DFT results

formula; symmetry; case; method; remark; result
MoSeTe; Pnma, #62; nanosheet, 1 layer; rVV10; -; ionization energy 5.13 eV
NbW2MoS8; P3m1; In substituting for W (site 1 of 2), 1 in 6; PBE+D3(BJ); -; density of states within about 0.4 eV of the Fermi level 0.285 states/eV per atom
CoFe; R-3m, #166; (11-20) surface, 5.0 Å film; EAM (force field); -; surface energy 2.02 J/m2
PtAu3; C2/m, #12; (010) surface, 4.3 Å film; DFT-PBEsol; -; density of states within about 0.2 eV of the Fermi level 0.551 states/eV per atom
MoVSSe3; P3m1, #156; P_{Se} (site 1 of 3), under -1% of biaxial strain in the (0001) plane, 8.33% P; PBE+D3(BJ); -; "lattice constant a 3.216 Å; lattice constant c 12.21 Å; mean distance from the doped site to its 3 nearest neighbours 2.403 Å; change in volume per atom -1.296 %"
Hf2Zr2MoC5; R-3m, #166; neutral Va_{C} (next to 3 Hf and 3 Mo), 30-atom cell; DFT-PBEsol; doubtful: the k-mesh, or the interpolation on it, may be too coarse; density of states within about 0.4 eV of the Fermi level 0.235 states/eV per atom
NbSe2; P63/mmc; sheet, 2 layers; PBE+D3(BJ); -; "mean distance to the nearest neighbour 2.597 Å; height between the outermost atoms 9.713 Å; mean spacing of the layers 6.339 Å"
ordered Mg0.5Zn0.5O; C2/m, #12; neutral Va_{O} (next to 4 Mg and 2 Zn), 24-atom cell, from the pure elements; SevenNet-l3i5 (machine-learned potential); -; defect formation energy 5.57 eV
Pt2GeSi; P21/m; (010) surface, 5.5 Å film; DFT-PBE; -; work function 4.75 eV
CdTiPAs; R3m, #160; -; DFT-PBE; -; "elastic constant C13 42.15 GPa; elastic constant C33 66.35 GPa; elastic constant C44 8.78 GPa"
PbGeS3; P21/c, #14; nanosheet, 2 layers; DFT (LDA); -; electron affinity 4.11 eV
CuSnO2; P4mm; -; PBE+D3(BJ); -; energy of formation -0.82 eV/atom
SnGe3SSe3; R3m, #160; neutral Va_{Se} (site 2 of 3), 32-atom cell, from the pure elements; DFT-PBE; -; defect formation energy 2.17 eV
MgGeAs2; Pna21, #33; (010) surface, 4.2 Å film; PBEsol+D3; -; ionization energy 5.42 eV
Al2In2GaP5; Pm, #6; -; HSE03; doubtful: it includes the strain energy of another functional's geometry; energy of mixing from In4GaP5 and Al4GaP5 in the R3m structure 4.353 meV/atom
ordered InTe0.5S0.5; -; nanosheet; DFT-PBEsol; doubtful; electron affinity 3.99 eV
Hf2ZrSe6; C2/m; sheet, 1 layer; HSE06@PBE; -; electron affinity 4.66 eV
Sn2GeSiO8; C2; -; PBE0; -; computed band gap 5.31 eV
Zn3TeO6; R3; neutral Te vacancy, 40-atom cell; r2SCAN+D3(BJ)-ATM; -; "net spin moment of the cell 6 μB; largest spin moment on one atom 0.742 μB"
C15 HfZn2; Fd-3m, #227; Au_{Zn}, 1 in 16; MACE-MPA-0 (machine-learned potential); -; substitution energy -0.07 eV
BeTiB; P-6m2, #187; neutral Ti_{Be}, 24-atom cell, from the pure elements; MACE-MPA-0 (machine-learned potential); -; defect formation energy 3.80 eV
LuHf2Zr; P-6m2; (11-20) surface, 9.7 Å film; DFT-PBEsol; -; surface energy 1.72 J/m2
BiSbS3; R3m, #160; nanosheet, 2 layers; HSE06@PBE; -; computed band gap 1.07 eV
InGaSeTe; P3m1, #156; nanosheet, 3 layers; HSE06@PBE; doubtful; electron affinity 4.38 eV
ordered Si0.75Ge0.25; P-4m2, #115; -; DFT-r2SCAN; -; volume 20.7 Å³/atom
Sc2Ga3AlN6; Cm, #8; -; DFT-PBEsol; -; mean distance from Sc to its 4 nearest neighbours 2.053 Å
Hf2ZrMoO8; Amm2; neutral O vacancy (site 3 of 6), 24-atom cell; DFT-PBEsol; -; "net spin moment of the cell 4 μB; largest spin moment on one atom 1.676 μB"
PdPtTe2; C2/m, #12; (001) surface, 6.8 Å film; DFT-PBE; -; density of states within about 0.2 eV of the Fermi level 0.541 states/eV per atom
IrCuAl2; -; (110) thin film, about 8 Å thick, with Co for the outermost Al; DFT-PBEsol; -; "density of states within about 0.2 eV of the Fermi level 1.020 states/eV per atom; spin polarisation near the Fermi level -39.57 %; largest spin moment on one atom 1.729 μB"
AlBP2; P3m1, #156; -; HSE06@PBE; -; computed smallest direct gap 2.096 eV
Li9Al4; P-1, #2; Zn_{Al} (site 2 of 2), 1 in 8; DFT-PBEsol; -; density of states within about 0.4 eV of the Fermi level 0.289 states/eV per atom
pyrite CuS2; -; -; WC; -; density of states within about 0.4 eV of the Fermi level 0.509 states/eV per atom